At the DFT-LDA level, a (110) slab of Mn₂PtNi [Pmmm] (8.3 Å film) (remark: doubtful) shows a ⟨d_NN⟩ of 2.269 Å, a height difference between the highest and lowest nuclei in the film of 6.270 Å and a shortest interatomic distance d_min of 2.090 Å.
At the r2SCAN meta-GGA level, the (100) surface of NbNi3 [Pmmn] (8.4 Å film) shows a ⟨d_NN⟩ of 2.493 Å, a height difference between the highest and lowest nuclei in the film of 6.276 Å and a shortest interatomic distance d_min of 2.420 Å.
At the r2SCAN meta-GGA level, a (112̄0) slab of IrAl₃ [R3̄m] (5.8 Å film) shows a ⟨d_NN⟩ of 2.549 Å, a height difference between the highest and lowest nuclei in the film of 4.373 Å and a shortest interatomic distance d_min of 2.446 Å.
According to DFT (PBE), a (001) slab of PtPd₂ [I4/mmm] (5.9 Å film) has a ⟨d_NN⟩ of 2.771 Å, a height difference between the highest and lowest nuclei in the film of 3.893 Å and a shortest interatomic distance d_min of 2.771 Å.
According to DFT (PBEsol), a (010) slab of Ga₃PAsSb [Imm2] (6.1 Å film) has a ⟨d_NN⟩ of 2.435 Å, a height difference between the highest and lowest nuclei in the film of 4.873 Å and a shortest interatomic distance d_min of 2.339 Å.
At the DFT (PBE) level, a (010) slab of HfZrO₄ [Pmmn] (7.2 Å film) shows a ⟨d_NN⟩ of 2.023 Å, a height difference between the highest and lowest nuclei in the film of 5.735 Å and a shortest interatomic distance d_min of 2.006 Å.
At the DFT (PBEsol) level, a (101) slab of PtGe₄ [P4/nbm] (3.8 Å film) shows a ⟨d_NN⟩ of 2.503 Å, a height difference between the highest and lowest nuclei in the film of 2.979 Å and a shortest interatomic distance d_min of 2.464 Å.
According to DFT (PBEsol), a (110) slab of L10 CoPt (5.6 Å film) has a ⟨d_NN⟩ of 2.593 Å, a height difference between the highest and lowest nuclei in the film of 3.739 Å and a shortest interatomic distance d_min of 2.571 Å.
At the DFT (PBEsol) level, a (110) slab of B2 RhIn (11.3 Å film) shows a ⟨d_NN⟩ of 2.716 Å, a height difference between the highest and lowest nuclei in the film of 9.373 Å and a shortest interatomic distance d_min of 2.651 Å.
According to r2SCAN meta-GGA, a (110) slab of rock-salt PbSe (8.8 Å film) has a ⟨d_NN⟩ of 2.858 Å, a height difference between the highest and lowest nuclei in the film of 6.526 Å and a shortest interatomic distance d_min of 2.853 Å.
According to DFT (PBEsol), a (001) slab of Ca₃In₂As₄ [Pnnm] (8.7 Å film) has a ⟨d_NN⟩ of 2.727 Å, a height difference between the highest and lowest nuclei in the film of 7.055 Å and a shortest interatomic distance d_min of 2.601 Å.
At the DFT (PBEsol) level, a film, in (110) orientation, of KHg₂ (about 11 Å thick, with In for the outermost Hg) shows a ⟨d_NN⟩ of 3.104 Å, a vertical distance between the top and bottom atoms of 9.971 Å and a distance from a substituted site to the nearest host atom in the film of 2.838 Å.